{"formula": "alpha-Al₂O₃", "case": "Ag at an interstitial site, with the pure elements as reservoirs", "xc": "HSE06", "remark": "a lower state may be missing; the guest may have taken a host atom's site; not checked against measurements", "formation energy (EF = Eg/2) [eV]": 9.15, "thermodynamically stable charge state at EF = E_VBM + Eg/2 [e]": 1, "charge-state +4 formation energy (EF at the VB maximum) [eV]": 0.97, "charge-state +3 formation energy (EF at the VB maximum) [eV]": 1.15, "charge-state +2 formation energy (EF at the VB maximum) [eV]": 2.64, "charge-state +1 formation energy (EF at the VB maximum) [eV]": 5.10}
{"formula": "2H-WS₂", "sg": "P6₃/mmc", "case": "In-on-W substitution, with the pure elements as reservoirs", "xc": "rev-vdW-DF2 with HSE06 band edges", "remark": "not checked against measurements", "formation energy (EF = Eg/2) [eV]": 4.74, "thermodynamically stable charge state at EF = E_VBM + Eg/2 [e]": -1}
{"formula": "cubic ZnTe", "sg": "F4̄3m", "case": "Cl-on-Te substitution, with the pure elements as reservoirs", "xc": "r²SCAN+rVV10 with HSE06 band edges", "remark": "not checked against measurements", "formation energy (EF = Eg/2) [eV]": 0.01, "thermodynamically stable charge state at EF = E_VBM + Eg/2 [e]": 1}
{"formula": "h-BN", "sg": "P63/mmc", "case": "interstitial Zn, with the pure elements as reservoirs", "xc": "r²SCAN+rVV10 with HSE06 band edges", "remark": "a lower state may be missing; not checked against measurements", "formation energy (EF = Eg/2) [eV]": 4.70, "thermodynamically stable charge state at EF = E_VBM + Eg/2 [e]": 0.00}